## monoclinic YLi2SiN3 (space group C2/m, No. 12)
DFT-HSE06 results
calculated band-gap energy: 2.74 eV